Calculated properties

Within HSE06, Na2FeF5 (C2/c) is found to have a mean atomic volume of 13.6 Å³/atom.

FO₃SeY (P2₁/c) was studied in HSE06, where its net spin moment equals 0.00 μ_B/atom.

GaO₃Sc (P6₃cm) was studied in an optimally tuned hybrid with spin-orbit coupling, where its theoretical energy band gap equals 5.76 eV.

Within r²SCAN, La2Ir2In (C2/c) is found to have a density of 10.82 g/cc, an energy above the convex hull of competing phases of 0 meV atom⁻¹, an atomisation energy per atom of 5.69 eV/atom and a density of states at the Fermi level of 0.58 per eV per atom.

La₃NbO₇ (Pnma) was studied in r²SCAN, where its density equals 6.20 g/cc, its energy above the convex hull of competing phases equals -36 meV atom⁻¹ and its atomisation energy per atom equals 7.04 eV/atom.

Within r²SCAN, the (1 1 1) surface of CuPd₅Se₈ (F4̄3m) is found to have a surface energy per unit area of 0.52 J/m².

The (1 3 2) surface of Hf₃N₅Th (Cmcm) was studied in r²SCAN, where its surface energy per unit area equals 1.66 J/m².

Within r²SCAN, Ir₄La₈Sr (C2/m) is found to have a bulk modulus B of 34 GPa.

Al₉Nb₃Ti₄ (P4/mmm) was studied in r²SCAN, where its density equals 4.58 g/cc, its energy above the convex hull of competing phases equals 48 meV atom⁻¹, its atomisation energy per atom equals 4.79 eV/atom and its density of states at the Fermi level equals 0.60 per eV per atom.

Within r²SCAN, the (0 1 2) surface of HgLi₄Mg (P2₁/m) is found to have a WF of 3.17 eV.

Be₄MoOs (F4̄3m) was studied in r²SCAN, where its bulk modulus B equals 232 GPa.

Hg₃I₄In (Cmcm) was studied in r2SCAN+rVV10, where its density equals 6.68 g/cc, its energy above the convex hull of competing phases equals 31 meV atom⁻¹, its atomisation energy per atom equals 1.66 eV/atom and its density of states at the Fermi level equals 0.12 per eV per atom.